DFT results

defect complex of an oxygen vacancy and an added nitrogen atom near the a-SiO2/a-InGaZnO4 heterointerface (model 2), within non-crystalline InGaZnO4, 0.5 Å from interface no. 2; HISS (remark: one site in one model; the defect moves or rebonds away from this site; a lower structure may be missing; includes a wider rearrangement of the stack; not checked against measurements); passivation reaction energy at the midgap Fermi level of amorphous InGaZnO4, chemical potential set by N2 molecules (negative if exothermic): 3.08 eV; E_reaction (passivation by NH3, −3/2 H2) at EF = E_midgap of a-InGaZnO4, negative for exothermic: 4.31 eV
V_O–N complex near the a-Al2O3/a-InGaZn4O7 interface, within non-crystalline Al2O3, 5.2 Å from interface no. 1; HISS (remark: one site in one model; a nearby site is lower; a lower state of another sort isn't counted; includes a wider rearrangement of the stack; a lower structure may be missing; not checked against measurements); passivation reaction energy at the midgap Fermi level of amorphous InGaZn4O7, chemical potential set by N2 molecules (negative if exothermic): 3.15 eV; E_reaction (passivation by NH3, −3/2 H2) at EF = E_midgap of a-InGaZn4O7, negative for exothermic: 4.38 eV
vacant O site with nitrogen introduced, located close to where amorphous Al2O3 meets the (001) face of bixbyite In2O3, within non-crystalline Al2O3, 0.1 Å from interface no. 1; DFT (r2SCAN) (remark: one site in one model; a nearby site is lower; a lower state of another sort isn't counted; a lower structure may be missing; includes a wider rearrangement of the stack; not checked against measurements); reaction energy ΔE for passivation with a reservoir of N2 molecules and the Fermi level in the middle of the bixbyite In2O3 band gap (exothermic if ΔE < 0): 1.45 eV; passivation reaction energy (negative if exothermic) from NH3, releasing 3/2 H2 (Fermi level at mid-gap of bixbyite In2O3): 2.44 eV